DFT results

Si₁₋ₓGeₓ (x = 0.46875)/Si₁₋ₓGeₓ (x = 0.1875) heterojunction on a (001) Si substrate by HSE06 with spin–orbit coupling => electron barrier from the first layer into the second -0.110 eV, hole barrier from the first layer into the second 0.291 eV, computed first layer's gap 0.799 eV, computed second layer's gap 0.980 eV
In₀.₅Al₀.₅As₀.₃₁₂₅P₀.₆₈₇₅/In₀.₄₃₇₅Ga₀.₅₆₂₅As₀.₈₇₅P₀.₁₂₅ heterojunction on a (001) InP substrate by HSE06 with spin–orbit coupling => electron barrier from the first layer into the second -0.641 eV, hole barrier from the first layer into the second -0.450 eV, computed first layer's gap 1.81 eV, computed second layer's gap 0.720 eV
InₓAl₁₋ₓAs (x = 0.375)/Al₀.₃₇₅Ga₀.₆₂₅As₀.₆₈₇₅Sb₀.₃₁₂₅ heterojunction on a (001) InP substrate by HSE06 with spin–orbit coupling => electron barrier from the first layer into the second 0.0139 eV, hole barrier from the first layer into the second -0.458 eV, computed first layer's gap 1.61 eV, computed second layer's gap 1.17 eV
Si/Si₀.₅₆₂₅Ge₀.₃₁₂₅Sn₀.₁₂₅ heterojunction on a (001) Si₀.₇₅Ge₀.₂₅ substrate by HSE06 with spin–orbit coupling => electron barrier from the first layer into the second 0.240 eV, hole barrier from the first layer into the second -0.630 eV, computed first layer's gap 0.961 eV, computed second layer's gap 0.572 eV
InAs/Cd₀.₇₅Mg₀.₂₅S₀.₅Se₀.₅ heterojunction on a (110) InAs substrate by HSE06 with spin–orbit coupling (remark: this method failed a lab check: barrier for electrons) => electron barrier from the first layer into the second 0.471 eV
Si₁₋ₓGeₓ (x = 0.9375)/Si heterojunction on a (110) Si substrate by HSE06 with spin–orbit coupling => electron barrier from the first layer into the second -0.139 eV, hole barrier from the first layer into the second 1.00 eV, computed first layer's gap 0.257 eV, computed second layer's gap 1.12 eV
Ge₁₋ₓSnₓ (x = 0.125)/Si₀.₃₄₃₇₅Ge₀.₅₆₂₅Sn₀.₀₉₃₇₅ heterojunction on a (001) Ge substrate by HSE06 with spin–orbit coupling => electron barrier from the first layer into the second 0.0669 eV, hole barrier from the first layer into the second 0.393 eV, computed second layer's gap 0.843 eV
MgS₁₋ₓTeₓ (x = 0.25)/Hg₀.₃₁₂₅Zn₀.₆₈₇₅S₀.₅Se₀.₅ heterojunction on a (001) GaAs substrate by HSE06 with spin–orbit coupling => electron barrier from the first layer into the second -1.28 eV, hole barrier from the first layer into the second -0.0286 eV, computed first layer's gap 2.95 eV, computed second layer's gap 1.64 eV
In₀.₁₈₇₅Al₀.₀₆₂₅Ga₀.₇₅As/In₀.₁₈₇₅Ga₀.₈₁₂₅As₀.₇₅Sb₀.₂₅ heterojunction on a (001) GaAs substrate by HSE06 with spin–orbit coupling => electron barrier from the first layer into the second 0.0205 eV, hole barrier from the first layer into the second -0.417 eV, computed first layer's gap 1.12 eV, computed second layer's gap 0.726 eV
InP/HgₓMg₁₋ₓSe (x = 0.1875) heterojunction on a (110) InP substrate by HSE06 with spin–orbit coupling (remark: this method failed a lab check: barrier for electrons) => electron barrier from the first layer into the second 0.268 eV
In₀.₁₈₇₅Al₀.₀₆₂₅Ga₀.₇₅As/In₀.₁₂₅Al₀.₆₈₇₅Ga₀.₁₈₇₅As heterojunction on a (001) GaAs substrate by HSE06 with spin–orbit coupling => electron barrier from the first layer into the second 0.384 eV, hole barrier from the first layer into the second 0.365 eV, computed first layer's gap 1.12 eV, computed second layer's gap 1.87 eV
Hg₀.₂₅Zn₀.₇₅Se₀.₆₂₅Te₀.₃₇₅/CdSe heterojunction on a (110) GaSb substrate by HSE06 with spin–orbit coupling => electron barrier from the first layer into the second -0.0864 eV, hole barrier from the first layer into the second 0.600 eV, computed first layer's gap 0.876 eV, computed second layer's gap 1.39 eV